Crystal  Space group  System  Method  net spin moment [μB per atom]
trigonal RbCrTeO6  P312  under 5 GPa  LAK  0.1
tetragonal Ti2Co4GaAl  I-4m2  -  MS-B86bl  0.3
Y3CoGaS7  P63  spins ferromagnetic  r2SCAN meta-GGA  0.2
cubic Cr4GaTe4Se4  F-43m  lattice fixed to that of Mo4GaTe4Se4  r2SCAN meta-GGA  0.7